## Ca12Zn6Sn (Im-3), 119Sn Mössbauer spectrum
r2SCAN results
Sn Mössbauer shift δ (w.r.t. CaSnO3 or SnO2): 1.80 mm/s
nuclear quadrupole splitting of Sn: 0.00 mm/s

## Tl6SnBr8 (R-3), 119Sn Mössbauer spectrum
r2SCAN+rVV10 results
Sn Mössbauer shift δ (w.r.t. CaSnO3 or SnO2): 4.18 mm/s
nuclear quadrupole splitting of Sn: -0.07 mm/s
tin electric field gradient (Vzz): 0.83 ×10²¹ V/m²
ηQ(Sn): 0.00

## NiRhPtSn (F-43m, #216), 119Sn Mössbauer parameters
r2SCAN results
Sn Mössbauer shift δ (w.r.t. CaSnO3 or SnO2): 1.22 mm/s
nuclear quadrupole splitting of Sn: 0.00 mm/s

## Pd4SnTe5 (C2/m), 119Sn Mössbauer spectrum
r2SCAN+rVV10 results
Sn Mössbauer shift δ (w.r.t. CaSnO3 or SnO2): 2.21 mm/s
nuclear quadrupole splitting of Sn: 0.80 mm/s
tin electric field gradient (Vzz): -9.00 ×10²¹ V/m²
ηQ(Sn): 0.64

## Hf6ZnSn2 (P-62m, #189), 119Sn Mössbauer parameters
r2SCAN results
Sn Mössbauer shift δ (w.r.t. CaSnO3 or SnO2): 1.63 mm/s
nuclear quadrupole splitting of Sn: -0.68 mm/s
tin electric field gradient (Vzz): 8.20 ×10²¹ V/m²
ηQ(Sn): 0.00

## InSnCl3 (R3c, #161), 119Sn Mössbauer parameters
r2SCAN+rVV10 results
Sn Mössbauer shift δ (w.r.t. CaSnO3 or SnO2): 3.80 mm/s
nuclear quadrupole splitting of Sn: 1.05 mm/s
tin electric field gradient (Vzz): -12.7 ×10²¹ V/m²
ηQ(Sn): 0.00

## NiAs-type PtSn (P63/mmc, #194), 119Sn Mössbauer parameters
r2SCAN results
Sn Mössbauer shift δ (w.r.t. CaSnO3 or SnO2): 1.74 mm/s
nuclear quadrupole splitting of Sn: -0.50 mm/s
tin electric field gradient (Vzz): 5.97 ×10²¹ V/m²
ηQ(Sn): 0.00

## RbSnF3 (Pmmn), 119Sn Mössbauer spectrum
r2SCAN+rVV10 results
Sn Mössbauer shift δ (w.r.t. CaSnO3 or SnO2): 2.83 mm/s
nuclear quadrupole splitting of Sn: 2.29 mm/s
tin electric field gradient (Vzz): -27.5 ×10²¹ V/m²
ηQ(Sn): 0.16

## Pt2SnSe6 (C2/m, #12), 119Sn Mössbauer parameters
r2SCAN+rVV10 results
Sn Mössbauer shift δ (w.r.t. CaSnO3 or SnO2): 1.58 mm/s
nuclear quadrupole splitting of Sn: 0.41 mm/s
tin electric field gradient (Vzz): -4.33 ×10²¹ V/m²
ηQ(Sn): 0.96

## Ni2SnAs (Pmmn, #59), 119Sn Mössbauer parameters
r2SCAN results
Sn Mössbauer shift δ (w.r.t. CaSnO3 or SnO2): 1.87 mm/s
nuclear quadrupole splitting of Sn: -0.68 mm/s
tin electric field gradient (Vzz): 8.04 ×10²¹ V/m²
ηQ(Sn): 0.32

## AuSnSe (Pnma, #62), 119Sn Mössbauer parameters
r2SCAN+rVV10 results
Sn Mössbauer shift δ (w.r.t. CaSnO3 or SnO2): 2.77 mm/s
nuclear quadrupole splitting of Sn: 2.12 mm/s
tin electric field gradient (Vzz): -23.6 ×10²¹ V/m²
ηQ(Sn): 0.72

## Cs2Sn2Sb2Te (C2/m, #12), 119Sn Mössbauer parameters
r2SCAN+rVV10 results
Sn Mössbauer shift δ (w.r.t. CaSnO3 or SnO2): 2.58 mm/s
nuclear quadrupole splitting of Sn: 0.15 mm/s
tin electric field gradient (Vzz): -1.85 ×10²¹ V/m²
ηQ(Sn): 0.12

## Hf4InSnB2 (P-6m2, #187), 119Sn Mössbauer parameters
r2SCAN results
Sn Mössbauer shift δ (w.r.t. CaSnO3 or SnO2): 2.08 mm/s
nuclear quadrupole splitting of Sn: 2.73 mm/s
tin electric field gradient (Vzz): -32.9 ×10²¹ V/m²
ηQ(Sn): 0.00

## Ca3Ga2Sn2 (Immm, #71), 119Sn Mössbauer parameters
r2SCAN results
Sn Mössbauer shift δ (w.r.t. CaSnO3 or SnO2): 1.85 mm/s
nuclear quadrupole splitting of Sn: 0.67 mm/s
tin electric field gradient (Vzz): -7.70 ×10²¹ V/m²
ηQ(Sn): 0.58

## LaAu2Sn (P63/mmc, #194), 119Sn Mössbauer parameters
r2SCAN results
Sn Mössbauer shift δ (w.r.t. CaSnO3 or SnO2): 1.90 mm/s
nuclear quadrupole splitting of Sn: 0.74 mm/s
tin electric field gradient (Vzz): -8.95 ×10²¹ V/m²
ηQ(Sn): 0.00

## Hf5FeSn3 (P63/mcm, #193), 119Sn Mössbauer parameters
r2SCAN results
Sn Mössbauer shift δ (w.r.t. CaSnO3 or SnO2): 1.63 mm/s
nuclear quadrupole splitting of Sn: 0.85 mm/s
tin electric field gradient (Vzz): -9.50 ×10²¹ V/m²
ηQ(Sn): 0.69